First-principles data

The recoil ejection of H2O from the surface of hydroxylated monoclinic HfO2(001), with 7.6 bridging OH per nm², then modified (added HCl: 5.7 per nm²) (kick along the outward normal to the group H2O as a whole, which has 1 O-Hf bond to the surface and whose O lies 1.14 Å below the highest atom, 1.06 nm² cell at 0 K, one trajectory after a recoil of 1.915 eV) was studied in r2SCAN molecular dynamics (remark: may be off, as the trajectory didn't conserve energy well), where its greatest force pulling the H2O back equals 1.24 eV/Å, its rise of the H2O at the greatest force equals 0.57 Å, its angle of its flight from the normal (as the H2O comes clear) equals 29 degrees, its kinetic energy of its lateral motion (as the H2O comes clear) equals 0.09 eV, its kinetic energy of its rotation and vibration (as the H2O comes clear) equals 0.00 eV and its kinetic energy of the slab (as the H2O comes clear) equals 0.28 eV.